Calculated properties

With hybrid DFT (HSE06), we obtain for the B–B complex (B_Si–B_Si) in 3C-SiC (3C polytype, charge -1, spin 1/2, about Cs symmetry, nucleus: C with 1 B at 1.67 Å and 2 Si at 1.87 Å, with the most spin) an isotropic ¹³C hyperfine coupling constant of 70.7 MHz, a dipolar ¹³C hyperfine coupling constant T (A∥ = a_iso + 2T) of 53.5 MHz, a spin-up minus spin-down electron count in the atom's Voronoi cell of 0.600 electrons, a PAW-sphere s spin population of the atom of 0.020 electrons and a p contribution to the site's PAW-sphere spin magnetisation of 0.301 electrons. With r²SCAN on HSE06 geometries, we obtain for the Sn–vacancy pair (V_C–Sn_C) in diamond (C) (charge +1, spin 1/2, about C2h symmetry, nucleus: C with 4 C at 1.51 to 1.56 Å, 1.51 Å from the atom with the most spin, mean of 4 alike) (remark: in a test radical the isotropic part was over 25% off the all-electron value) an isotropic ¹³C hyperfine coupling constant of -8.34 MHz and a dipolar ¹³C hyperfine coupling constant T (A∥ = a_iso + 2T) of 1.62 MHz.